{"compound": "O(ads) on Mo(110) predosed with O to 4.6 atoms per nm²", "system": "1.75 nm² cell", "method": "RPBE//rev-vdW-DF2", "remark": "the same calculation in rev-vdW-DF2 missed its lab check on clean surfaces; the clean surface's cell may differ in width", "change in adsorption energy relative to the clean surface (positive = weaker binding) [eV]": 0.21}
{"compound": "O(ads) on Ru(0001) with 1.9 C5H4Et(ads) per nm² already present", "system": "1.59 nm² cell", "method": "rev-vdW-DF2", "remark": "this method missed its lab check on clean surfaces; the clean surface's cell may differ in width", "change in adsorption energy relative to the clean surface (positive = weaker binding) [eV]": 0.11}